Calculated properties

We ran r2SCAN+rVV10//rev-vdW-DF2 on the reaction MoCp(CO)2(NO)* + H* → Mo(CO)2(NO)* + CpH* on Mo(110) precovered with 11.4 H per nm² (1.75 nm² cell) (remark: the same calculation in rev-vdW-DF2 missed its lab check on clean surfaces' barriers; an adsorbed state may be short-lived; only an estimate, as no saddle converged) and found that its activation barrier from the separately adsorbed reactants is 5.67 eV.